[vdW-DF-cx+U] BeCdZnS3 (Cm): calculated electronic band gap = 1.82 eV
[HSE06] ordered CdSe0.25Te0.75 (P-4m2): calculated electronic band gap = 1.43 eV
[LC-ωPBE] ScCuSnS3 (Cmc21): calculated electronic band gap = 6.19 eV
[HSE06] CuGaC4N4 (P-43m), uniaxial strain ∥ [111]: -0.75%: calculated electronic band gap = 4.69 eV
[r2SCAN+D3(BJ)] beta-copper aluminum oxide (remark: doubtful: the result may owe much to the strain of another method's geometry): calculated electronic band gap = 0.41 eV
[DSH] half-Heusler ZrPtSn, uniaxial strain ∥ [001]: -3%: calculated electronic band gap = 0.91 eV
[HSE06] KBrF2 (C2/m): calculated electronic band gap = 4.37 eV
[HSEsol] La2Rh3Ge (R-3m), -4.5% biaxial strain in (0001), no Poisson relaxation: calculated electronic band gap = 0.00 eV